Calculations on a (100) slab of PbSn (Pmma, No. 51) (4.7-Å-thick slab) with DFT-PBEsol yield a surface energy σ of 0.4 J m⁻².

With DFT-PBE, we obtain for a (110) slab of Ta2Nb3CN4 (I4/mmm, No. 139) (4.4-Å-thick slab) (remark: doubtful: it includes the strain energy of another functional's geometry) a surface energy σ of 1.1 J m⁻².